1. V2HgCeO8 in I-4m2, tetragonal: DFT (r2SCAN) shortest V–O bond length 1.71 Å, shortest Ce–O bond length 2.28 Å, shortest Hg–O bond length 2.34 Å
2. ZnTlLiF4 in P21/m, monoclinic: hybrid DFT (HSE06) calculated Eg^dir 5.28 eV, calculated SOC-corrected band gap 5.08 eV, calculated lowest direct bandgap including spin-orbit interaction 5.13 eV